- InGa3N3As(010) surface in Cm, d_slab = 3.5 Å: r2SCAN surface formation energy 0.35 J m⁻²
- NbPd2(010) surface in Immm, d_slab = 7.8 Å: PET-OMAD-S (machine-learned potential) surface formation energy 2.43 J m⁻²
- ScCr2Te4 in C2/m, (001) surface, 12.2 Å film: LDA (remark: doubtful: it includes the strain energy of another functional's geometry) surface formation energy 1.05 J m⁻²
- Fe2IrAl3(101) surface in P4/mmm, d_slab = 11.0 Å: LDA (remark: doubtful: it includes the strain energy of another functional's geometry) surface formation energy 3.07 J m⁻²
- Hf2ZrC2N in P3m1, (11-20) surface, 6.5 Å film: LDA (remark: doubtful: it includes the strain energy of another functional's geometry) surface formation energy 3.75 J m⁻²
- Rb2NiS2 in Immm, (100) surface, 10.3 Å film: BLYP+U (remark: doubtful: it includes the strain energy of another functional's geometry) surface formation energy 0.52 J m⁻²
- TiV6Mo5(010) surface in Cmmm, d_slab = 6.5 Å: PBEsol surface formation energy 2.96 J m⁻²
- V2MoMn(110) surface in F-43m, d_slab = 4.2 Å: SevenNet-0 (machine-learned potential) surface formation energy 2.94 J m⁻²
- aluminum orthoarsenate(100) surface in Cmmm, d_slab = 6.0 Å: vdW-DF3-opt1 surface formation energy 2.07 J m⁻²
- Ta2Ge in Pnma, (100) surface, 13.6 Å film: r²SCAN+SOC (remark: doubtful: it includes the strain energy of another functional's geometry) surface formation energy 3.14 J m⁻²
- MgCuAs(11-20) surface in P3m1, d_slab = 4.1 Å: AM05 (remark: doubtful: it includes the strain energy of another functional's geometry) surface formation energy 0.89 J m⁻²
- Ta6Nb5(100) surface in C2/m, d_slab = 11.7 Å: HSE06 (remark: doubtful: it includes the strain energy of another functional's geometry) surface formation energy 2.68 J m⁻²
- Y3PdAl3Si2 in P-62m, (10-10) surface, 5.9 Å film: HSEsol (remark: doubtful: it includes the strain energy of another functional's geometry) surface formation energy 1.46 J m⁻²
- Hf2Ti2N3(001) surface in C2/m, d_slab = 15.2 Å: HSE06 (remark: doubtful: it includes the strain energy of another functional's geometry) surface formation energy 2.15 J m⁻²
- LiMgInO3(010) surface in Imm2, d_slab = 6.4 Å: r2SCAN surface formation energy 1.02 J m⁻²
- Ag3Cu(11-20) surface in R-3m, d_slab = 4.2 Å: vdW-DF-cx (remark: doubtful: it includes the strain energy of another functional's geometry) surface formation energy 1.56 J m⁻²
- Cu2O in Pn-3m, (311) surface, 5.1 Å film: MACE-MPA-0 (machine-learned potential) surface formation energy 0.58 J m⁻²
- ordered InP0.25As0.25Sb0.5(11-20) surface in P3m1, d_slab = 8.8 Å: HSE06 (remark: doubtful: it includes the strain energy of another functional's geometry) surface formation energy 0.35 J m⁻²
- CsAuC2(110) surface in P4/mmm, d_slab = 13.4 Å: PET-MAD-S 1.6 (machine-learned potential) surface formation energy 0.16 J m⁻²
- FePd3Au in C2/c, (001) surface, 9.0 Å film: PBEsol surface formation energy 1.59 J m⁻²
- AgAu3Sn(001) surface in C2/c, d_slab = 9.7 Å: optB88-vdW (remark: doubtful: it includes the strain energy of another functional's geometry) surface formation energy 0.76 J m⁻²
- In2GeSTe2 in I4mm, (110) surface, 11.8 Å film: r2SCAN surface formation energy 0.11 J m⁻²
- MoRuAl4(010) surface in Cmmm, d_slab = 16.9 Å: PBEsol surface formation energy 1.16 J m⁻²
- Pt2In3(0001) surface in P-3m1, d_slab = 16.6 Å: PET-OMAD-S (machine-learned potential) surface formation energy 1.00 J m⁻²
- CaAuInGa(110) surface in C2/m, d_slab = 8.2 Å: SOGGA (remark: doubtful: it includes the strain energy of another functional's geometry) surface formation energy 1.07 J m⁻²
- Ca2NiCuSn4(010) surface in Amm2, d_slab = 10.9 Å: PET-OMat-S (machine-learned potential) surface formation energy 0.58 J m⁻²
- Cu3Au-type PdCu3(311) surface, d_slab = 4.4 Å: HISS (remark: doubtful: it includes the strain energy of another functional's geometry) surface formation energy 1.57 J m⁻²
- MgHfNiZn(110) surface in F-43m, d_slab = 11.1 Å: HSE06 (remark: doubtful: it includes the strain energy of another functional's geometry) surface formation energy 1.53 J m⁻²
- Ti2FeCoSb2(110) surface in I-42d, d_slab = 8.3 Å: GAM (remark: doubtful: it includes the strain energy of another functional's geometry) surface formation energy 1.41 J m⁻²
- VMo2CrN4 in P3m1, (11-20) surface, 6.9 Å film: r²SCAN+rVV10 surface formation energy 3.18 J m⁻²
- YScSb2(10-10) surface in P-3m1, d_slab = 14.5 Å: LDA (remark: doubtful: it includes the strain energy of another functional's geometry) surface formation energy 1.01 J m⁻²
- SrCaInN in Cmcm, (001) surface, 4.9 Å film: r2SCAN surface formation energy 0.62 J m⁻²